DFT results

r²SCAN+rVV10 shifted to the HSE06 gap run on Hg3O2(SO4) (P3121) finished: refractive index extrapolated to infinite wavelength = 2.00, ion-clamped dielectric constant = 4.00, real part of the complex refractive index at 589 nm = 2.06, optical birefringence (λ → ∞) = 0.135, birefringence at 589 nm = 0.143, photon energy at which the direct absorption coefficient reaches 1 μm⁻¹ = 2.68 eV